Computed values

Within LAK on r2SCAN geometries, an In atom (bonded to 5 O; 3.13 Å from the defect) at an O vacancy (charge 0; the missing O was bonded to 1 In, 1 Ga and 1 Zn; nearest metals Zn at 1.5 Å, Ga at 1.7 Å, In at 2.5 Å, In at 3.1 Å and Ga at 3.4 Å) in amorphous In-Ga-Zn-O (In:Ga:Zn = 3:2:1) (remark: such values missed their lab check, which had only other elements; a learned potential made the glass) is found to have a nuclear quadrupole interaction constant C_Q(¹¹⁵In) of -398 MHz.
An In atom (neighbours O at 2.06, 2.14, 2.16 and 2.18 Å; H at 1.88 Å; nearest metal In at 3.21 Å; 1.88 Å from the defect) at an O vacancy holding one H (charge +1; as H on metal; the missing O was bonded to 4 In; nearest metals In at 1.9 Å, In at 2.2 Å, In at 2.2 Å, In at 2.7 Å and In at 3.4 Å) in In2O3 in the amorphous state was studied in HSE06 on r2SCAN geometries (remark: such values missed their lab check, which had only other elements; a learned potential made the glass), where its nuclear quadrupole interaction constant C_Q(¹¹⁵In) equals 182 MHz and its EFG tensor asymmetry equals 0.14.
Within LAK on r2SCAN geometries, an In atom (bonded to 5 O; 3.53 Å from the defect) at an O vacancy (charge 0; the missing O was bonded to 2 In and 2 Zn; nearest metals In at 1.5 Å, Zn at 1.9 Å, Zn at 2.4 Å, In at 2.5 Å and Zn at 2.9 Å) in amorphous oxide of In and Zn in the atomic ratio 1:2 (remark: such values missed their lab check, which had only other elements; a learned potential made the glass; includes a lasting rearrangement of the glass) is found to have a nuclear quadrupole interaction constant C_Q(¹¹⁵In) of 137 MHz.
An In atom (bonded to 4 O; to 6 O without the defect; 2.99 Å from the defect) at interstitial H (charge -1; as a hydroxyl; nearest metals Zn at 2.5 Å, In at 2.5 Å, In at 2.7 Å, In at 2.8 Å and In at 3.0 Å) in amorphous In-Ga-Zn-O (In:Ga:Zn = 4:1:1) was studied in LAK on r2SCAN geometries (remark: such values missed their lab check, which had only other elements; a learned potential made the glass; metals trap two of the electrons, and in HSE06 such forms are almost never as stable as charge +1; includes a lasting rearrangement of the glass), where its nuclear quadrupole interaction constant C_Q(¹¹⁵In) equals -321 MHz.